First-principles data

transition-state theory on r2SCAN+rVV10 gives the reaction HfCl4 → HfCl3* + Cl* on Ru(0001) slab carrying a complete H adlayer in the fcc hollows (surface cell area 1.01 nm², p = 10 Pa) (remark: this method missed its lab check on sticking probabilities; another reaction may be faster; the product can fall back, so it assumes a further step that takes 1 s) a log10(r_net / s⁻¹) per site at 150 °C, competing reactions neglected of -11.1, a log10(r_net / s⁻¹) per site at 250 °C, competing reactions neglected of -11.5, a log10(r_net / s⁻¹) per site at 350 °C, competing reactions neglected of -11.7 and a log10(r_net / s⁻¹) per site at 450 °C, competing reactions neglected of -11.8. r2SCAN on r2SCAN+rVV10 geometries gives a C atom (in CH3Cl2Si; bonded to 3 H and Si) of reacted SiMeCl3 (split into CH3Cl2Si (on Al and O) and Cl (on Al)) on bare (0001) surface of α-Al2O3 (coverage = 0.73/nm2) (remark: other products may be lower) a ground-state Bader charge of C of -0.89 e, a QTAIM charge of C in the presence of the core hole, including the hole's charge of -1.49 e and a gain in QTAIM electron population of the adsorbate due to the core hole (exaggerates the charge transfer) of 0.11.